Computed values

Q: What does r²SCAN give for Cs₃VO₂S₂ (Imm2) (remark: doubtful: it relaxed to a cell whose proportions differ from the given one's by over 8%)?
A: The calculated minimum vertical band gap is 2.737 eV.

Task: estimate the r²SCAN result for Ti₅MoMn₆ (Immm).
Answer: wavenumber of the lowest-lying optical phonon at the Brillouin zone centre (negative if imaginary) 156.4 1/cm

Task: estimate the r²SCAN result for the In₅PAs₄(100) surface (I4/mmm) (4.0-Å-thick slab).
Answer: γ_surf 0.47 J/m^2

Q: What does HISS give for Sc₄InC₂S (P6̄m2)?
A: The D(E) averaged from about 0.2 eV below to about 0.2 eV above EF is 0.079 states/eV per atom.

Task: estimate the r²SCAN result for Mo10Si5P (C2).
Answer: lattice parameter a 10.79 Å, b-axis length 9.618 Å and unit cell dimension c 4.885 Å

Task: estimate the r2SCAN+D3(BJ) result for the (110) surface of HfV2O6 (C2/m) (12.9 Å film).
Answer: maximum site-projected spin moment 0.801 Bohr magnetons

Q: What does LDA give for zirconium trialuminide (C2/m)?
A: The D(E) averaged from about 0.4 eV below to about 0.4 eV above EF is 0.262 states/eV per atom.

Task: estimate the TM result for the ScNi(110) surface (Pm3̄m) (4.4-Å-thick slab).
Answer: D(E) averaged from about 0.2 eV below to about 0.2 eV above EF 0.810 states/eV per atom

Q: What does HSE give for the Na₃BrI₂(010) surface (Immm) (9.4-Å-thick slab)?
A: The calculated band gap is 4.56 eV.

Q: What does r²SCAN give for Y₃ZnN (Pnma) (remark: doubtful: the average over energy may be far from the value at the Fermi level itself, and can even change the other way)?
A: The D(E) averaged from about 0.4 eV below to about 0.4 eV above EF is 0.291 states/eV per atom.

Task: estimate the optPBE-vdW result for the Nb₈Mn(100) surface (I4/mmm) (9.7-Å-thick slab).
Answer: D(E) averaged from about 0.2 eV below to about 0.2 eV above EF 1.137 states/eV per atom

Q: What does r2SCAN+SOC give for TaPtGe (P2₁/m)?
A: The D(E) averaged from about 0.4 eV below to about 0.4 eV above EF is 0.353 states/eV per atom.

Task: estimate the GGA-PBEsol result for Pt₅Cu₂Ga (Pbam) (remark: without LO-TO splitting).
Answer: ω_max(Γ) 223 1/cm

Task: estimate the optB88-vdW result for rock-salt HfC (Fm-3m).
Answer: D(E) averaged from about 0.4 eV below to about 0.4 eV above EF 0.148 states/eV per atom

Task: estimate the HSE result for the In₂Al₂AsSb₃(112̄0) surface (P3m1) (4.4-Å-thick slab).
Answer: calculated minimum vertical band gap 2.231 eV

Q: What does r2SCAN+D3(BJ) give for CuAgP2Se2 (Pmc21)?
A: The D(E) averaged from about 0.4 eV below to about 0.4 eV above EF is 0.154 states/eV per atom.

Q: What does HSEsol give for InClBr₂ (C2)?
A: The calculated band gap is 3.89 eV.

Task: estimate the GGA-PBEsol result for a Li substitutional on Mg (Li_Mg) (site 1 of 2) in Mg₃Cd₃Zn₂S₈ (P4̄) (site fraction 1/6).
Answer: ΔE_sub 1.87 eV

Q: What does GGA-PBEsol give for In₂AsSb (I4̄2d)?
A: The second-order elastic constant C44 is 30.94 GPa, the isotropic Poisson ratio (VRH) is 0.294, the empirical Vickers hardness estimate is 3.505 GPa, the polycrystalline P-wave velocity is 3.752 km s⁻¹, the shear sound speed (polycrystalline) is 2.026 km s⁻¹ and the Debye temperature from elastic constants is 213.6 K.

Task: estimate the r²SCAN result for a neutral O self-interstitial (Oᵢ) in barium cobaltate (R3̄m) (30 atoms per supercell).
Answer: spin polarization near the Fermi level -89.29 %, total spin magnetic moment of the cell 6 Bohr magnetons and maximum site-projected spin moment 0.807 Bohr magnetons

Q: What does r²SCAN give for Co₂Pt₃Ni₄ (C2/m)?
A: The V/N is 12.4 Å³/atom.

Task: estimate the GGA-PBEsol result for Ti₂Cu₃NiAl₂ (Pn3̄m).
Answer: D(E) averaged from about 0.4 eV below to about 0.4 eV above EF 0.437 states/eV per atom

Task: estimate the HSE result for Mg₆SeSTe₄ (Cm).
Answer: calculated band gap 2.89 eV

Q: What does r²SCAN give for Rh₂SnPb₃ (Fmm2)?
A: The mass per unit volume is 12.14 g/cc, the nearest-neighbor distance averaged over all atoms is 2.858 Å, the average nearest-neighbor distance around Sn (CN = 15) is 3.328 Å and the average nearest-neighbor distance around Pb (CN = 15) is 3.334 Å.